Simulation summary

hybrid DFT (HSE06) gives a regular Hf-O bond near the o-Hf<sub>0.5</sub>Zr<sub>0.5</sub>O<sub>2</sub>(100)/a-SiO<sub>2</sub> interface (0.2 Å into the orthorhombic Hf0.5Zr0.5O2 from interface 1, total charge 0, reaction: among the atoms of Hf-O + HF, a step that breaks Zr-O, Hf-O, Hf-O, Hf-O, Si-O and F-H and forms Zr-O, Hf-O, Hf-O, Si-F and O-H) (remark: one path at one site in one model; an end point may not be fully relaxed; the path dips below its end; not checked against measurements) a final-state energy, E<sub>FS</sub>, with the bare neutral site and HF in the gas phase as the energy zero of -0.31 eV.